Ti3Sn9O16 (space group C222) / r2SCAN / shear modulus: 18 GPa / Young's modulus: 50 GPa
As2TeSe2 (space group C2/m) / r2SCAN+rVV10 / shear modulus: 18 GPa / Young's modulus: 45 GPa
Pt5Cu3P2 (space group I4/mmm) / r2SCAN / shear modulus: 56 GPa / Young's modulus: 154 GPa
LiCu2PSe4 (space group I-4) / PBEsol / shear modulus: 21 GPa / Young's modulus: 57 GPa
Ba4BiSe3 (space group Pm-3m) / r2SCAN+rVV10 / shear modulus: 18 GPa / Young's modulus: 47 GPa
IrCoGe2 (space group Pmn21) / r2SCAN / shear modulus: 74 GPa / Young's modulus: 194 GPa
WTiKCs4O3F9 (space group Pm) / r2SCAN / shear modulus: 13 GPa / Young's modulus: 33 GPa
NiAs-type BaO (space group P63/mmc) / r2SCAN / shear modulus: 30 GPa / Young's modulus: 79 GPa [experiment: BaO (rock salt, Fm-3m): shear modulus 35.37 GPa (298 K, adiabatic, Hill average of single-crystal constants, ultrasonic pulse)]
HfNbC2 (space group R-3m) / PBEsol / shear modulus: 209 GPa / Young's modulus: 504 GPa
Y4Ba3O9 (space group R3) / r2SCAN / shear modulus: 50 GPa / Young's modulus: 129 GPa
Th2N (space group P-3m1) / r2SCAN / shear modulus: 55 GPa / Young's modulus: 138 GPa
TiWO5 (space group C2/m) / r2SCAN / shear modulus: 59 GPa / Young's modulus: 157 GPa
CdSrBa2NaAsS3 (space group R3m) / r2SCAN / shear modulus: 28 GPa / Young's modulus: 69 GPa
BaAg5 (space group P6/mmm) / r2SCAN / shear modulus: 16 GPa / Young's modulus: 44 GPa
ThPb2O4 (space group I4/mmm) / r2SCAN+U / shear modulus: 28 GPa / Young's modulus: 69 GPa
AuTa36Si17C18 (space group P-6m2) / r2SCAN / shear modulus: 117 GPa / Young's modulus: 300 GPa
Na4Mg2Sn6B9N9Se16 (space group P-6m2) / r2SCAN+rVV10 / shear modulus: 27 GPa / Young's modulus: 68 GPa
orthorhombic Y3Ge5 / r2SCAN / shear modulus: 46 GPa / Young's modulus: 116 GPa
Rb3V5O14 (space group P31m) / r2SCAN / shear modulus: 22 GPa / Young's modulus: 56 GPa
Ni4La (space group R-3m) / PBEsol / shear modulus: 47 GPa / Young's modulus: 125 GPa
Zr6CsO6N3 (space group P-31m) / r2SCAN / shear modulus: 36 GPa / Young's modulus: 93 GPa
B3C17 (space group R-3) / r2SCAN / shear modulus: 349 GPa / Young's modulus: 787 GPa
Pd21Mn11 (space group P4/mmm) / r2SCAN / shear modulus: 60 GPa / Young's modulus: 158 GPa
MoTaThO6 (space group P21/c) / r2SCAN+U+rVV10 / shear modulus: 75 GPa / Young's modulus: 200 GPa
CaY3CuAu3Si4 (space group P63/mmc) / PBEsol / shear modulus: 49 GPa / Young's modulus: 126 GPa
Al5GeP4 (space group R3m) / PBEsol / shear modulus: 32 GPa / Young's modulus: 85 GPa
YCu3I6 (space group Pmn21) / r2SCAN+rVV10 / shear modulus: 11 GPa / Young's modulus: 28 GPa
PtSiS (space group Pbca) / r2SCAN+rVV10 / shear modulus: 84 GPa / Young's modulus: 213 GPa
Ni2TiRe2TeO14 (space group R3) / r2SCAN+U+rVV10 / shear modulus: 34 GPa / Young's modulus: 84 GPa
Ba2PF (space group R-3m) / r2SCAN / shear modulus: 16 GPa / Young's modulus: 41 GPa
La32CTe23 (space group I-4) / r2SCAN / shear modulus: 29 GPa / Young's modulus: 75 GPa
Pt7Ni4 (space group P-1) / r2SCAN / shear modulus: 85 GPa / Young's modulus: 227 GPa